Within r²SCAN, NiAgAl2 (Fm-3m) is found to have a lattice constant a of 6.048 Å, a density of 6.620 g/cm³ and a mean distance to the nearest neighbour of 2.619 Å.
ScTiAg4 (P4/mmm) (on the lattice of ScTiCu4) was studied in LDA, where its net moment equals 0.05 μB/atom.
Nb3Co8Pt (P3m1) (at 12 GPa) was studied in PBEsol, where its density of states within about 0.4 eV of the Fermi level equals 1.248 states/eV per atom, its spin polarisation near the Fermi level equals -4.91 % and its largest spin moment on one atom equals 0.507 μB.
Within PBEsol, Pt2ZnAl2 (P-3m1) (at 8 GPa) is found to have an elastic constant C33 of 312.1 GPa, an elastic constant C44 of 73.28 GPa, a Poisson's ratio (Hill average) of 0.354, a longitudinal speed of sound in a polycrystal of 5.032 km/s, a transverse speed of sound in a polycrystal of 2.395 km/s and an elastic Debye temperature of 324.2 K.
Within HSE06, Al4 As3 In1 Sb2 (I$\bar{4}$m2, No. 119) is found to have a computed smallest direct gap of 1.364 eV, a hole mass (harmonic mean over directions) of 0.203 m_e, a shear modulus (Hill average) of 36.21 GPa, a Young's modulus (Hill average) of 91.23 GPa, an elastic constant C11 of 118.5 GPa and an elastic constant C12 of 25.00 GPa.
Se2 W1 (P$\bar{6}$m2, No. 187) (+1.5% biaxial strain parallel to (0001)) was studied in r2SCAN+D3(BJ), where its mean electron mass equals 0.46 m_e.
Within PBEsol+DMFT, Co2 Fe2 Ni2 Pt1 (C2/m, No. 12) is found to have a computed band gap of 0.00 eV.
Within PBEsol, N2 Pb1 Zr1 (R$\bar{3}$m, No. 166) is found to have a bulk modulus of 160 GPa.